- the reaction SiHOH* → OH* + SiH* on Mo(111): harmonic transition-state theory on RPBE//rev-vdW-DF2 base-10 logarithm of the forward reaction rate constant in s⁻¹ at 200 °C 10.3, base-10 logarithm of the forward reaction rate constant in s⁻¹ at 300 °C 10.8, base-10 logarithm of the forward reaction rate constant in s⁻¹ at 400 °C 11.2, log10(k_rev/s⁻¹) at 300 °C, per site at unit coverages 7.8
- reaction Ru(hfac)* → Ru(CF3C(O)CC(CF3)O)* + H* on Ru(0001), hfac: hexafluoroacetylacetonate: harmonic transition-state theory on rev-vdW-DF2 (remark: this method missed its lab check on barriers) base-10 logarithm of the forward reaction rate constant in s⁻¹ at 200 °C 10.8, base-10 logarithm of the forward reaction rate constant in s⁻¹ at 300 °C 11.3, base-10 logarithm of the forward reaction rate constant in s⁻¹ at 400 °C 11.6, log10(k_rev/s⁻¹) at 300 °C, per site at unit coverages 7.8